DFT results

Q: What does PBEsol on rescaled r2SCAN geometries give for a freestanding 0.66-nm-thick (112)-oriented thin film of NbP in #109 (6 atomic layers, unlike faces with the top one Nb-terminated, with 3.4 H atoms/nm² adsorbed in an ordered layer on the top face, 300 K, current along [11-1]) (remark: not checked against measurements; for the clean film: functionals differ widely on its moments)?
A: The ballistic conductance normalised by that of the bare film for the same transport direction is 0.605.

Task: estimate the PBEsol on rescaled r2SCAN geometries result for a freestanding 1.14-nm-thick (001)-oriented thin film of TaP in #109 (8 atomic layers, unlike faces with the top one Ta-terminated, with 9 H atoms/nm² adsorbed in an ordered layer on the top face, 300 K, current along the less conductive in-plane <100> axis) (remark: not checked against measurements; for the clean film: functionals differ widely on its moments).
Answer: ballistic conductance normalised by that of the bare film for the same transport direction 0.725